According to RPBE//rev-vdW-DF2, N₂H₄(ads) → NH₂NH(ads) + H(ads) on Ru(0001) at a C₂H₅ precoverage of 5.9 nm⁻² (cell cross-section 1.02 nm^2) (remark: the reactant is unbound in this method, so this means little) has an activation barrier from the adsorbed reactant of 0.66 eV.
According to RPBE//rev-vdW-DF2, H₂O(ads) → OH(ads) + H(ads) on Mo(110) at a CO precoverage of 12.5 nm⁻² (cell cross-section 1.12 nm^2) (remark: the reactant is unbound in this method, so this means little) has an activation barrier from the adsorbed reactant of 0.66 eV.